According to rev-vdW-DF2 on r²SCAN+rVV10 geometries, the reaction Si-O + HF → Si-F + H-O of one molecule with one Si-O bond in Si₄₂C₁₀O₆₄ model of amorphous silicon oxycarbide containing 9 at.% carbon and no hydrogen (single site chosen for low product energy, bond length: 1.68 Å, attacked Si coordination: 3 O + 1 C, leaving O coordination: 2 Si, bond angle at that O: 125°) (remark: barely checked against measurements; the glass is a bond-switching model; probably about 0.2 eV too low, to judge by coupled cluster on molecules) has an energy of the transition state with respect to the separated reactants (free molecule and glass) of 0.10 eV and a reaction barrier measured from the molecule's most stable state beside the bond of 0.48 eV.
At the r²SCAN+rVV10 level, the reaction Ru(EtCp)2 → C14H17Ru* + H* (by C-H scission; Ru(EtCp)2 = bis(ethylcyclopentadienyl)ruthenium) at a full inhibitor layer of hexamethyldisilazane (bound by SiMe3(NHSiMe3) → Si2C6H18N* + ½ H2; 1.9 per nm²), less one molecule per cell, on pristine Ru(0001) (lateral cell area: 1.57 nm²) (remark: not checked against measurements; a higher saddle may lie on the way; other bonds change too) shows an energy of the transition state with respect to the separated reactants of -1.18 eV and a shift of the transition-state energy by the inhibitor, inhibited less uninhibited surface, each at its best site of 1.12 eV.
At the optB88-vdW//r²SCAN+rVV10 level, the reaction WF6 → WF5* + F* at a full inhibitor layer of acetic acid (bound by AcOH + OH* → C2H3O2* + H2O; 5.4 per nm²), less one molecule per cell, on amorphous Al2O3 with 7.2 OH per nm² (1.11 nm² cell) (remark: not checked against measurements; a higher saddle may lie on the way; a surface atom is drawn up, over an unknown barrier; one patch of a glass that a learned potential made; the reference layer relaxed to a lower form; the slab has a lower form; the top may be a constrained point on the way into the layer) shows an energy of the transition state with respect to the separated reactants of 2.03 eV and a shift of the transition-state energy by the inhibitor, inhibited less uninhibited surface, each at its best site of 3.32 eV.
At the r²SCAN+rVV10 level, the reaction Zr(NMe2)4 → Zr(NMe2)3* + NMe2* (Zr(NMe2)4 = tetrakis(dimethylamido)zirconium) at a full inhibitor layer of bis(dimethylamino)dimethylsilane (bound by SiMe2(NMe2)2 + H* → SiC4H12N* + C2H7N; 2.3 per nm²) on hydroxylated monoclinic ZrO2(-111), with 4.5 bridging OH per nm² (1.33 nm² cell) (remark: not checked against measurements; from a constrained structure, not a true saddle; the reference layer relaxed to a lower form) shows an energy of the transition state with respect to the separated reactants of 4.62 eV, a transition-state energy relative to the adsorbed state of 5.24 eV and a shift of the transition-state energy by the inhibitor, inhibited less uninhibited surface, each at its best site of 6.26 eV.
At the r²SCAN+rVV10 level, the reaction Hf-O + NH3 → Hf-NH2 + H-O of one molecule with one Hf-O bond in a-HfSiO₄ (attack at Hf 6-fold coordinated by O, leaving O 2-fold coordinated by Hf with a 107° bond angle, one 1.97 Å bond chosen for low TS and product energies) (remark: barely checked against measurements; a learned potential made the glass; other bonds change too; probably about 0.2 eV too low, to judge by coupled cluster on molecules; the search is unsure in glasses with a metal; the attacked bond doesn't fully break) shows an energy of the transition state with respect to the separated reactants (free molecule and glass) of 0.01 eV.
At the rev-vdW-DF2//r²SCAN+rVV10 level, the reaction Ru(tmm)(CO)3 → Ru(tmm)(CO)2* + CO (Ru(tmm)(CO)3 = tricarbonyl(trimethylenemethane)ruthenium) at a full inhibitor layer of benzoic acid (bound by PhCOOH + NH2* → C7H5O2* + NH3; 4.3 per nm²), less one molecule per cell, on amorphous Si₃N₄ with 4.3×10¹⁴ cm⁻² NH₂ and 4.3×10¹⁴ cm⁻² NH (lateral cell area: 1.16 nm²) (remark: not checked against measurements; a higher saddle may lie on the way; from a constrained structure, not a true saddle; its edge-sharing tetrahedra may be unusually reactive; one patch of a glass that a learned potential made; the slab has a lower form) shows an energy of the transition state with respect to the separated reactants of 2.74 eV, a transition-state energy relative to the adsorbed state of 3.22 eV and a shift of the transition-state energy by the inhibitor, inhibited less uninhibited surface, each at its best site of 1.76 eV.
According to rev-vdW-DF2//r²SCAN+rVV10, the reaction Hf(NMe2)4 → C8H23HfN4* + H* (by C-H scission; Hf(NMe2)4 = tetrakis(dimethylamido)hafnium) at a full inhibitor layer of HCOOH (bound by HCOOH → CHO2* + ½ H2; 7.4 per nm²) on pristine W(110) (lateral cell area: 1.48 nm²) (remark: not checked against measurements; the inhibitors move aside, over an unknown barrier) has an energy of the transition state with respect to the separated reactants of 0.30 eV, a transition-state energy relative to the adsorbed state of 1.28 eV, a shift of the transition-state energy by the inhibitor, inhibited less uninhibited surface, each at its best site of 3.34 eV and a reaction energy with the products still adsorbed, referenced to the separated reactants of -0.69 eV.
According to r²SCAN+rVV10, the reaction [C5H7O2]* + MoCl5 → Cl* + [C5H7O2]MoCl4* at a full inhibitor layer of acetylacetone (enol) (bound by Hacac + OH* → C5H7O2* + H2O; 2.8 per nm²), less one molecule per cell, on Cu2O(100) with 5.6 bridging OH per nm² (a model of copper's native oxide) (1.43 nm² cell) (remark: not checked against measurements; its electronic state is in doubt) has an energy of the transition state with respect to the separated reactants of -1.20 eV and a transition-state energy relative to the adsorbed state of 1.52 eV.